DFT results

| Crystal | Symmetry | Theory | Remark | net magnetic moment μ [μ_B/atom] |
|---|---|---|---|---|
| Ni2CuZn | Pmma | DFT (r2SCAN) | the magnetic order is undecided | 0.14 |
| CuPt2Ru2IrO12 | Cmmm | DFT (r2SCAN) | - | 0.00 |
| Al₃F₁₁ | I4₁/amd, tetragonal | DFT (r2SCAN) | - | 0.00 |
| Bi2Ge3O9 | P63/m | r²SCAN+rVV10 | - | 0.00 |
| SiBAsO6 | P1 | r²SCAN+rVV10 | - | 0.00 |
| AgTa₃ | C2/m, monoclinic | DFT (PBEsol) | - | 0.00 |
| Ga₂MgTe₂Se₂ | P-3m1, trigonal | r²SCAN+rVV10 | - | 0.00 |
| YAgS4 | P4/nbm | rev-vdW-DF2 | - | 0.00 |
| CaSrN | R-3m, rhombohedral | vdW-DF-cx | - | 0.00 |
| AgPH₂ | P3₁21, trigonal | DFT (r2SCAN) | - | 0.00 |
| VTaCa₂O₆ | P2₁/c, monoclinic | hybrid DFT (HSE06) | - | 0.00 |
| Co₂HfScSi₂ | Pmn2₁, orthorhombic | DFT (r2SCAN) | - | 0.00 |
| CuLaO₃ | R-3c, rhombohedral | r²SCAN+U | - | 0.00 |
| CoLa | R-3m, rhombohedral | DFT (r2SCAN) | - | 0.98 |
| Ti5Si4 | P41212 | DFT (r2SCAN) | - | 0.00 |
| BiGaHfSnO8 | Imm2 | DFT (r2SCAN) | - | 0.00 |
| Sn3(SO4)2(SeO4)4 | P-1 | r²SCAN+rVV10 | - | 0.00 |
| bixbyite-type Al₂O₃ | - | BEEF-vdW | - | 0.00 |
| PdK₂Si₅S₁₂ | I4/mcm, tetragonal | DFT (r2SCAN) | - | 0.00 |
| Mg₃As₂ | I-42d, tetragonal | r²SCAN+rVV10 | - | 0.00 |
| B₃AsO₆ | P2₁3, cubic | r²SCAN+rVV10 | - | 0.00 |
| Hf₁₂CsC₃N₁₂ | C2/m, monoclinic | DFT (PBEsol) | - | 0.00 |
| Bi₂Y₃O | P4/nmm, tetragonal | DFT (r2SCAN) | - | 0.00 |
| Hf₃MnSe₇ | R-3, rhombohedral | r²SCAN+rVV10 | - | 0.00 |
| Ir₅Th₂Na₂Si₅ | Amm2, orthorhombic | r²SCAN+rVV10 | - | 0.00 |
| ReUB₄ | Cmmm, orthorhombic | DFT (r2SCAN) | - | 0.00 |
| NaSr2CoN3 | P21/m | DFT (r2SCAN) | - | 0.00 |
| TiAlLaBaO₆ | Pmmm, orthorhombic | DFT (r2SCAN) | - | 0.00 |
| CrBa₂S₄ | Pnma, orthorhombic | DFT (r2SCAN) | the magnetic order is undecided | 0.29 |
| Ir3Pt7Ge2 | P3m1 | r²SCAN+rVV10 | - | 0.00 |
| Al₇AuF₂₄ | I4/m, tetragonal | r²SCAN0 | - | 0.00 |
| Al7As5Se3 | Pmc21 | r²SCAN+rVV10 | - | 0.00 |